We ran vdW-DF-cx on RbBrF2 (R-3m) ((0001) biaxial strain, ε = -0.75%) and found that its lowest optical phonon at the zone centre (negative if imaginary) is 82.86 cm⁻¹.
We ran DFT-PBEsol on LiNbPtHg (F-43m) and found that its lowest optical phonon at the zone centre (negative if imaginary) is 142.0 cm⁻¹ and its birefringence (extraordinary less ordinary index) is 0.000.
We ran DFT-PBEsol on YNb2B6 (P6/mmm) and found that its lowest optical phonon at the zone centre (negative if imaginary) is 208.2 cm⁻¹, its resistivity from phonons at 300 K (in the basal plane) is 8.625 μΩ cm, its resistivity from phonons at 300 K (along c) is 10.76 μΩ cm, its electron-phonon coupling constant λ is 0.340 and its electrons' mean free path at 300 K is 12.82 nm.
We ran DFT-HSE06 on rhombohedral Bi (under uniaxial strain of +3% in the [1-100] direction, other dimensions fixed) and found that its lowest optical phonon at the zone centre (negative if imaginary) is 86.67 cm⁻¹.
When Cd3Zn3S5Se (P3m1) is calculated with DFT-r2SCAN, the lowest optical phonon at the zone centre (negative if imaginary) is 28.51 cm⁻¹, the mean lattice thermal conductivity at 300 K is 7.447 W/(m K), the lattice thermal conductivity across the c axis at 300 K is 8.372 W/(m K) and the mean lattice thermal conductivity at 300 K with a single isotope of each element is 7.714 W/(m K).
When Zn3Cd2In2S8 (F222) (-2.4% biaxial strain in the (001) plane) is calculated with DFT-r2SCAN, the lowest optical phonon at the zone centre (negative if imaginary) is 39.39 cm⁻¹.
We ran DFT-HSE06 on MnAl (Pm-3m) ((110) biaxial strain, ε = -1.6%) and found that its lowest optical phonon at the zone centre (negative if imaginary) is 277.5 cm⁻¹.
When SrMgAg2Si2 (P-3m1) is calculated with DFT-HSE06, the lowest optical phonon at the zone centre (negative if imaginary) is 67.63 cm⁻¹.
We ran DFT-r2SCAN on CsGeF3 (R3c) and found that its lowest optical phonon at the zone centre (negative if imaginary) is 49.42 cm⁻¹, its mean electronic relative permittivity is 2.367, its long-wavelength refractive index (mean over directions) is 1.539 and its birefringence (extraordinary less ordinary index) is 0.004.
When Fr2NaBiH2F4 (I4/mmm) is calculated with DFT-HSE06, the lowest optical phonon at the zone centre (negative if imaginary) is 46.45 cm⁻¹.
When Ti3MoCuNi (I4/mmm) (-1% biaxial strain in the (110) plane) is calculated with DFT-r2SCAN, the lowest optical phonon at the zone centre (negative if imaginary) is -54.89 cm⁻¹.
We ran DFT-PBEsol on GaAl3N4 (R3m) (at 4 gigapascals) and found that its lowest optical phonon at the zone centre (negative if imaginary) is 124.0 cm⁻¹, its mean lattice thermal conductivity at 300 K is 136.8 W/(m K), its lattice thermal conductivity across the c axis at 300 K is 172.8 W/(m K) and its mean lattice thermal conductivity at 300 K with a single isotope of each element is 143.1 W/(m K).
When CaAu3SnGe (P-6m2) is calculated with DFT-HSE06, the lowest optical phonon at the zone centre (negative if imaginary) is -29.39 cm⁻¹.
When SrLiN (I4mm) is calculated with DFT-PBEsol, the lowest optical phonon at the zone centre (negative if imaginary) is -116.8 cm⁻¹.
We ran Stillinger-Weber (force field) on Hg3ZnSe4 (R3m) ((11-20) biaxial strain, ε = +1%) and found that its lowest optical phonon at the zone centre (negative if imaginary) is 30.43 cm⁻¹.
We ran DFT-HSE06 on FeCo2Ga (Fm-3m) (+1.6% biaxial strain in the (001) plane) and found that its lowest optical phonon at the zone centre (negative if imaginary) is 179.5 cm⁻¹.
When MgCuAl (Imma) is calculated with DFT-PBEsol, the lowest optical phonon at the zone centre (negative if imaginary) is 88.97 cm⁻¹, the electron-phonon coupling constant λ is 0.195 and the electrons' mean free path at 300 K is 23.65 nm.
When AgInSTe (I212121) is calculated with DFT-PBEsol, the lowest optical phonon at the zone centre (negative if imaginary) is 18.23 cm⁻¹, the mean lattice thermal conductivity at 300 K is 0.929 W/(m K) and the mean lattice thermal conductivity at 300 K with a single isotope of each element is 0.931 W/(m K).
We ran r2SCAN+D3(BJ)-ATM on InAl3As4 (Pmm2) and found that its lowest optical phonon at the zone centre (negative if imaginary) is 64.16 cm⁻¹, its mean electronic relative permittivity is 8.914 and its long-wavelength refractive index (mean over directions) is 2.986.
When Ba2SiAl (R3m) is calculated with DFT-HSE06, the lowest optical phonon at the zone centre (negative if imaginary) is -68.55 cm⁻¹.
When In3Ga2P2Sb3 (C2) is calculated with r2SCAN+D3(BJ), the lowest optical phonon at the zone centre (negative if imaginary) is 61.31 cm⁻¹.
We ran SevenNet-l3i5 (machine-learned potential) on Ti2Cr (Cmcm) (-1.5% (001) biaxial strain, out-of-plane dimension fixed) and found that its lowest optical phonon at the zone centre (negative if imaginary) is 117.7 cm⁻¹.
We ran DFT-HSE06 on BaMgAsBr (P4/nmm) (+2% (110) biaxial strain, out-of-plane dimension fixed) and found that its lowest optical phonon at the zone centre (negative if imaginary) is 28.43 cm⁻¹.
We ran DFT-PBEsol on NbRuNiCu (Pmmm) and found that its lowest optical phonon at the zone centre (negative if imaginary) is 162.8 cm⁻¹, its electron-phonon coupling constant λ is 0.106 and its electrons' mean free path at 300 K is 24.12 nm.
We ran DFT-HSE06 on Lu4O (Pm-3m) and found that its lowest optical phonon at the zone centre (negative if imaginary) is 97.94 cm⁻¹.
We ran DFT-r2SCAN on CsK3Cl4 (Cmmm) (+4.5% (010) biaxial strain, out-of-plane dimension fixed) and found that its lowest optical phonon at the zone centre (negative if imaginary) is 43.49 cm⁻¹.
We ran DFT (LDA) on Ca2InGaN2 (P4mm) and found that its lowest optical phonon at the zone centre (negative if imaginary) is 108.6 cm⁻¹.
We ran DFT-PBEsol on La3Y3InGa2Ge3 (C2) and found that its lowest optical phonon at the zone centre (negative if imaginary) is 64.62 cm⁻¹.
When V2MoCr (F-43m) (-1.5% biaxial strain in the (001) plane) is calculated with PET-OMat-S (machine-learned potential), the lowest optical phonon at the zone centre (negative if imaginary) is 227.7 cm⁻¹.
When InAlGa2S6 (Cm) is calculated with MACE-MPA-0+D3(BJ) (machine-learned potential), the lowest optical phonon at the zone centre (negative if imaginary) is 61.54 cm⁻¹.
We ran DFT-PBEsol on Al7PAs4Sb2 (R3m) and found that its lowest optical phonon at the zone centre (negative if imaginary) is 33.72 cm⁻¹.
When Al4N3P (Cm) (+1.5% [010]/[100] shear strain) is calculated with PET-OMat-S (machine-learned potential), the lowest optical phonon at the zone centre (negative if imaginary) is 151.0 cm⁻¹.